Calculated properties

According to r2SCAN, Cu4As6N12O (I-43m) (pressurized to 9 GPa) (remark: doubtful: the average over energy may be far from the value at the Fermi level itself, and can even change the other way) has a density of states within about 0.4 eV of the Fermi energy of 0.459 states/eV per atom and a spin polarisation near the Fermi level of -56.62 %.

At the r2SCAN level, MnCo2Zn (R-3m) (remark: not the ground state; doubtful) shows a density of states within about 0.4 eV of the Fermi energy of 0.774 states/eV per atom and a maximum site-projected spin moment of 3.335 Bohr magnetons.

At the PBEsol level, YMnFeSi2 (C2) shows a density of states within about 0.4 eV of the Fermi energy of 0.762 states/eV per atom, a spin polarisation near the Fermi level of -33.27 %, a maximum site-projected spin moment of 1.946 Bohr magnetons and a configurational energy (I-4m2 ordering taken as zero) of 13.25 meV per atom.

At the r2SCAN level, Hf3NbO8 (Cmmm) (+3% uniaxial strain along [010]) shows a density of states within about 0.4 eV of the Fermi energy of 0.410 states/eV per atom, an energy difference ΔE with respect to the unstrained lattice of 13.82 meV per atom and a tension-positive uniaxial stress of 14.15 GPa.

According to PBEsol, ZrScRu (Pmmm) has a density of states within about 0.4 eV of the Fermi energy of 0.816 states/eV per atom.

According to HSE06, Co3AuIn5Sn3 (Cm) has a density of states within about 0.4 eV of the Fermi energy of 0.431 states/eV per atom.

According to TASK, Ir2Rh4Al3Sn3 (Pmmm) has a density of states within about 0.4 eV of the Fermi energy of 0.355 states/eV per atom.

According to PBEsol, Hf2CoAl3 (P6_3/mmc) has a density of states within about 0.4 eV of the Fermi energy of 0.879 states/eV per atom, a spin polarisation near the Fermi level of 0.16 %, a VRH shear modulus G of 94.32 GPa, a Young's modulus (Voigt–Reuss–Hill average) of 230.9 GPa, a single-crystal elastic constant C11 of 257.4 GPa and a single-crystal elastic constant C12 of 80.30 GPa.

According to WC, SnWS4 (Pmma) (remark: doubtful: the cells may differ in a second way, such as a distortion that only some of them made, so their differences needn't come from the stated change) has a density of states within about 0.4 eV of the Fermi energy of 0.337 states/eV per atom.

According to HSE06, V11Co (Immm) (remark: doubtful: the average over energy may be far from the value at the Fermi level itself, and can even change the other way) has a density of states within about 0.4 eV of the Fermi energy of 0.944 states/eV per atom.

According to HSE06, AuSbAs (P2_13) (pressurized to 4 GPa) has a density of states within about 0.4 eV of the Fermi energy of 0.328 states/eV per atom.

According to v2-sregTM, niobium(IV) selenide (NbSe2) (P6_3/mmc) ((0001) in-plane biaxial strain of -1%) has a density of states within about 0.4 eV of the Fermi energy of 0.603 states/eV per atom.